Calculated properties

## orthorhombic PbSnS₂ (space group Pmm2)
PBEsol results
cell length a: 4.116 Å
unit-cell parameter b: 5.823 Å
lattice parameter c: 4.152 Å
D_calc: 6.509 g/cm³
mean nearest-neighbor separation: 2.837 Å
measured: PbSnS2 (teallite, Pnma): density 6.567 g/cm³ (calculated from X-ray cell)

## trigonal ScGaAlN₃ (space group P3m1)
PBE results
cell length a: 3.284 Å
lattice parameter c: 15.85 Å
D_calc: 4.122 g/cm³
mean nearest-neighbor separation: 1.961 Å

## orthorhombic BaVF₅ (space group Pmma)
PBE+U results
cell length a: 7.708 Å
unit-cell parameter b: 5.491 Å
lattice parameter c: 5.284 Å

## KCuWN2 (space group P-4m2)
PBE results
cell length a: 3.695 Å
lattice parameter c: 6.256 Å
D_calc: 6.114 g/cm³
mean nearest-neighbor separation: 2.220 Å

## trigonal HfNb₂CN₂ (space group P3m1), +3% biaxial strain in the (0001) plane
LDA results
cell length a: 3.224 Å
lattice parameter c: 7.437 Å
D_calc: 10.03 g/cm³
mean nearest-neighbor separation: 2.223 Å
shortest center-to-vertex distance in the C coordination polyhedron: 2.235 Å
maximum distance from C to its first-shell neighbors: 2.262 Å

## palladinite (PdO)
r2SCAN results
cell length a: 3.056 Å
lattice parameter c: 5.373 Å
D_calc: 8.103 g/cm³
mean nearest-neighbor separation: 2.034 Å
measured: a = 3.036, c = 5.34 Å (tetragonal), density 8.31 g/cm³

## orthorhombic CsFeCrF₆ (space group Imma)
PBE+U results
cell length a: 7.436 Å
unit-cell parameter b: 7.536 Å
lattice parameter c: 10.71 Å

## LiIO3 (space group P63)
PBE results
cell length a: 5.521 Å
lattice parameter c: 5.279 Å
D_calc: 4.333 g/cm³
mean nearest-neighbor separation: 1.886 Å
shortest center-to-vertex distance in the I coordination polyhedron: 1.836 Å
maximum distance from I to its first-shell neighbors: 1.836 Å
measured: a = 5.481 Å, density 4.502 g/cm³ (305 K)

## monoclinic ordered GaP₀.₅As₀.₅ (space group Cm), +1.6% uniaxial strain along [001]
PBEsol results
cell length a: 14.50 Å
unit-cell parameter b: 3.901 Å
lattice parameter c: 9.489 Å
D_calc: 4.743 g/cm³
mean nearest-neighbor separation: 2.384 Å
shortest center-to-vertex distance in the Ga coordination polyhedron: 2.348 Å

## monoclinic Sr₂Fe₂GeO₇ (space group P2₁)
PBE+U results
cell length a: 5.439 Å
unit-cell parameter b: 8.257 Å
lattice parameter c: 8.259 Å
angle β between the conventional lattice vectors a and c: 90.70 deg

## cubic HfPd₅ (space group F-43m), at 10 GPa
PBE results
cell length a: 7.212 Å
D_calc: 12.58 g/cm³
mean nearest-neighbor separation: 2.693 Å

## orthorhombic HfZr₂TiO₈ (space group Cmmm), -1% biaxial strain in the (001) plane
PBE results
cell length a: 6.744 Å
unit-cell parameter b: 6.774 Å
lattice parameter c: 6.414 Å
D_calc: 6.084 g/cm³
mean nearest-neighbor separation: 2.027 Å
shortest center-to-vertex distance in the Zr coordination polyhedron: 2.096 Å